DFT results

HSE06 ΔSCF on r2SCAN geometries gives a nearest-neighbor V_{C}–P_{Si} pair in 4H-SiC (P6_3mc) (4H polytype, charge +1, on the C site with 4 Si at 1.88 to 1.90 Å and the Si site with 4 C at 1.89 to 1.90 Å, atom: C with 1 P at 1.86 Å and 3 Si at 1.88 to 1.90 Å, 1.9 Å from the defect) (remark: such values missed their lab check) a core-level C 1s binding-energy shift (relative to the same site in the perfect crystal) of 0.73 eV and a core-level C 1s binding-energy shift (relative to the mean over C's sites in the perfect crystal) of 0.76 eV.

r2SCAN ΔSCF on r2SCAN+rVV10 geometries gives a C atom (in C6H16HfN2; bonded to 3 H and C; one of 2 alike) of reacted Hf(NEtMe)4 (split into C6H16HfN2 (on O and Si) and 2 × C3H8N (on Si)) on dried amorphous SiO2, with strained, exposed Si and 1.4 free OH per nm² (coverage 0.69 per nm²) (remark: not checked against measurements; one small patch, and a learned potential made the glass; the surface is metastable, as it has a lower form; other products may be lower) a core-level C 1s binding-energy shift (relative to C bonded to 3 H and C in gaseous Hf(NEtMe)4) of -0.08 eV, an initial-state part of the C 1s shift (relative to C bonded to 3 H and C in gaseous Hf(NEtMe)4) of 0.60 eV and a final-state (screening) part of the C 1s shift (relative to C bonded to 3 H and C in gaseous Hf(NEtMe)4) of -0.68 eV.

PBEsol ΔSCF on r2SCAN+rVV10 geometries predicts that a C atom (bonded to 3 H and C; 1.9 Å above the adsorbate-free surface's top heavy atom; one of 2 alike) of intact adsorbed AlEt3 on pristine monoclinic HfO2(-111) (θ = 0.76 nm⁻²) (remark: not checked against measurements) has a core-level C 1s binding-energy shift (relative to C bonded to 3 H and C in gaseous AlEt3) of -0.69 eV.

r2SCAN ΔSCF on r2SCAN+rVV10 geometries gives a C atom (in CH3O3S; bonded to 3 H and S) of the adsorbed product of the step OH* + MeSO3H → O3SMe* + H2O on hydroxylated α-Al2O3(0001) surface with 15.3 bridging OH groups per nm² (θ = 0.73 nm⁻²) (remark: not checked against measurements; the product may have lower forms) a core-level C 1s binding-energy shift (relative to C bonded to 3 H and S in gaseous MeSO3H) of -2.32 eV, an initial-state part of the C 1s shift (relative to C bonded to 3 H and S in gaseous MeSO3H) of -1.25 eV and a final-state (screening) part of the C 1s shift (relative to C bonded to 3 H and S in gaseous MeSO3H) of -1.07 eV.